Simulation summary

tetragonal WCrSi2 (P4mm, #99) by r²SCAN → resistivity times mean free path along worst axis 27.8 ×10⁻¹⁶ Ω m²
tetragonal SrLa5In4 (P4/mmm, #123) by r²SCAN → resistivity times mean free path along worst axis 174 ×10⁻¹⁶ Ω m², spin polarisation of current -17 %
monoclinic In3NpCl6 (P21/c, #14) by r2SCAN+U → magnetisation 0.14 T
PuPd2GeSi (I4mm) by r²SCAN → net magnetic moment 0.00 μB per atom